Calculated properties

We ran r²SCAN+rVV10 on mercury cadmium telluride (HgCd7Te8) in F-43m and found that its bulk modulus is 43 GPa.
We ran r2SCAN on a neutral N vacancy in LaTiO2N in I212121 and found that its change of the net moment by a vacancy is 0.00 μB.
When the (010) surface of yellow-phase CsSnI3 in Pnma is calculated with r²SCAN+rVV10, the surface energy is 0.22 J/m2.
We ran r2SCAN on the (11-20) surface of Ca3Cu8Sn4 in P63mc and found that its work function is 3.48 eV.
We ran r2SCAN on As2OPt2 in Cm and found that its formation energy is -0.56 eV/atom.
We ran HSE06+D3 on Br2GeI2Mg in R-3m and found that its volume is 30.5 Å³/atom.
When calcium niobium oxide (CaNbO3) in Pnma is calculated with PBEsol, the net magnetic moment is 0.00 μB/atom.
We ran r2SCAN on scandium zinc germanide (ScZn2Ge2) in Cmcm and found that its bulk modulus is 89 GPa.
When Mn2VO5 in Pnma is calculated with r²SCAN+U, the largest atomic moment is 4.17 μB, the magnetisation is 0.47 T and the lead of parallel spins over the best other order is -6.5 meV per magnetic atom.
When CdAlAsTe in R3m is calculated with r²SCAN+rVV10, the volume is 27.9 Å³/atom.
When Ti2VO5 in C2/c is calculated with HSE06, the largest atomic moment is 2.07 μB, the magnetisation is 0.00 T and the lead of parallel spins over the best other order is -15 meV per magnetic atom.
When scandium molybdenum rhenium oxide (Sc15Mo8ReO48) in Fmm2 is calculated with r2SCAN, the theoretical band gap is 0.43 eV.
We ran r2SCAN on Cu3ScSe3 in R-3 and found that its shear modulus is 33 GPa and its Young's modulus is 86 GPa.
When erbium nickel silicide (ErNiSi) in Pnma is calculated with r2SCAN, the mean energy of a set of vacancies is 1.98 eV.
When the Pd_In defect in indium sulfide (InS) in Pnnm is calculated with the study of a defect (r²SCAN, along one configuration coordinate), the width of the defect's emission band at half its height, at 300 K is 0.32 eV and the defect's Huang-Rhys factor is 13.1.
We ran r2SCAN on the As3In5Se3(13-3) surface in Cm and found that its surface energy is 0.56 J/m2.